Simulation summary

r2SCAN+rVV10 on rescaled rev-vdW-DF2 geometries predicts that Si in place of one Cu atom 2.5 Å below the Cu(110) surface (remark: the same calculation in rev-vdW-DF2 missed its lab check on pure metals) has a substitution energy (Si taken from solid Si, Cu returned to solid Cu) of -0.28 eV and a segregation energy (from the like site 3.7 Å deep, negative if this site is favored) of 0.01 eV. BEEF-vdW on rescaled rev-vdW-DF2 geometries gives Br_Si in ScSi(010) (Sc-terminated, site depth 2.1 Å) (axes c < a < b) (remark: the same calculation in rev-vdW-DF2 missed its lab check on pure metals) a substitution energy (Br taken from gaseous HBr minus ½ H2, Si returned to solid Si) of 1.28 eV and a segregation energy (from the like site 5.4 Å deep, negative if this site is favored) of -0.38 eV. rev-vdW-DF2 gives S in place of one Si atom in the top plane of the Si-terminated CoSi2(111) surface (remark: this method missed its lab check on pure metals; the thin clean slab is slightly more stable with its upper planes slid) a substitution energy (S taken from gaseous H2S minus H2, Si returned to solid Si) of -0.86 eV and a segregation energy (from the like site 6.1 Å deep, negative if this site is favored) of -1.65 eV. BEEF-vdW on rescaled rev-vdW-DF2 geometries predicts that Al/Ni-terminated NiAl(110) with one Ni atom 2.1 Å below the surface replaced by Zn (remark: the same calculation in rev-vdW-DF2 missed its lab check on pure metals) has a substitution energy (Zn taken from solid Zn, Ni returned to ferromagnetic solid Ni) of 1.32 eV and a segregation energy (from the like site 4.2 Å deep, negative if this site is favored) of -0.24 eV. r2SCAN+rVV10 on rescaled rev-vdW-DF2 geometries gives S in place of one W atom in the top plane of the W(110) surface (S relaxes off the site) (remark: the same calculation in rev-vdW-DF2 missed its lab check on pure metals; metastable, as the impurity lies lower away from the site) a substitution energy (S taken from gaseous H2S minus H2, W returned to solid W) of -1.55 eV and a segregation energy (from the like site 4.4 Å deep, negative if this site is favored) of -4.25 eV. RPBE on rescaled rev-vdW-DF2 geometries gives a substitutional O atom in the top layer of Rh(110) (O displaced from the lattice site after relaxation) (remark: the same calculation in rev-vdW-DF2 missed its lab check on pure metals) a substitution energy (O taken from gaseous H2O minus H2, Rh returned to solid Rh) of 1.40 eV and a segregation energy (from the like site 5.2 Å deep, negative if this site is favored) of -2.34 eV. BEEF-vdW on rescaled rev-vdW-DF2 geometries predicts that B in place of one Si atom 0.5 Å below the Si-terminated tetragonal MoSi2(112) surface (remark: the same calculation in rev-vdW-DF2 missed its lab check on pure metals) has a substitution energy (B taken from gaseous BH3 minus 3/2 H2, Si returned to solid Si) of -0.22 eV and a segregation energy (from the like site 4.4 Å deep, negative if this site is favored) of -1.15 eV. BEEF-vdW on rescaled rev-vdW-DF2 geometries predicts that B in place of one Ta atom 0.8 Å below the Si-terminated TaSi2(10-12) surface (B relaxes off the site) (remark: the same calculation in rev-vdW-DF2 missed its lab check on pure metals; a host atom moved far off its site; metastable, as the impurity lies lower away from the site) has a substitution energy (B taken from gaseous BH3 minus 3/2 H2, Ta returned to solid Ta) of 2.24 eV. BEEF-vdW on rescaled rev-vdW-DF2 geometries gives Si/Ti-terminated TiSi(210) with one Ti atom 5.1 Å below the surface replaced by N (axes b < c < a, N relaxes off the site) (remark: the same calculation in rev-vdW-DF2 missed its lab check on pure metals) a substitution energy (N taken from gaseous NH3 minus 3/2 H2, Ti returned to solid Ti) of 4.08 eV. RPBE on rescaled rev-vdW-DF2 geometries predicts that S incorporated at one Si lattice site in the surface plane of CoSi(100) with mixed Co–Si termination (S displaced from the lattice site after relaxation) (remark: the same calculation in rev-vdW-DF2 missed its lab check on pure metals; the clean slab may be magnetic) has a substitution energy (S taken from gaseous H2S minus H2, Si returned to solid Si) of 0.29 eV. rev-vdW-DF2 gives Br in place of one N atom 4.3 Å below the TiN(100) surface (remark: this method missed its lab check on pure metals) a substitution energy (Br taken from gaseous HBr minus ½ H2, N returned to gaseous NH3 minus 3/2 H2) of 6.47 eV. r2SCAN+rVV10 on rescaled rev-vdW-DF2 geometries gives C_Mo in Mo3Si(110) (Si-terminated, site depth 1.5 Å) (C displaced from the lattice site after relaxation) (remark: the same calculation in rev-vdW-DF2 missed its lab check on pure metals) a substitution energy (C taken from gaseous CH4 minus 2 H2, Mo returned to solid Mo) of 4.07 eV and a segregation energy (from the like site 4.1 Å deep, negative if this site is favored) of -0.46 eV. RPBE on rescaled rev-vdW-DF2 geometries gives substitutional Zn at a top-layer Al site of the Al-terminated θ-CuAl2(001) surface (remark: the same calculation in rev-vdW-DF2 missed its lab check on pure metals) a substitution energy (Zn taken from solid Zn, Al returned to solid Al) of -0.02 eV and a segregation energy (from the like site 4.7 Å deep, negative if this site is favored) of -0.26 eV. r2SCAN+rVV10 on rescaled rev-vdW-DF2 geometries predicts that F in place of one Ti atom in the top plane of the Si/Ti-terminated C54-TiSi2(131) surface (a < b < c setting, F relaxes off-site) (remark: the same calculation in rev-vdW-DF2 missed its lab check on pure metals; metastable, as the impurity lies lower away from the site) has a substitution energy (F taken from gaseous HF minus ½ H2, Ti returned to solid Ti) of 0.67 eV. RPBE on rescaled rev-vdW-DF2 geometries predicts that Br substituting for one Si atom at a depth of 1.4 Å in Si-terminated RhSi(011) (MnP structure) (axes chosen so that b < a < c) (remark: the same calculation in rev-vdW-DF2 missed its lab check on pure metals; metastable, as the impurity lies over 1 eV lower away from the site) has a substitution energy (Br taken from gaseous HBr minus ½ H2, Si returned to solid Si) of 3.60 eV. RPBE on rescaled rev-vdW-DF2 geometries predicts that Ag_Nb in NbSi2(10-12) (Si-terminated, site depth 3.3 Å) (remark: the same calculation in rev-vdW-DF2 missed its lab check on pure metals) has a substitution energy (Ag taken from solid Ag, Nb returned to solid Nb) of 3.23 eV and a segregation energy (from the like site 4.1 Å deep, negative if this site is favored) of -0.33 eV.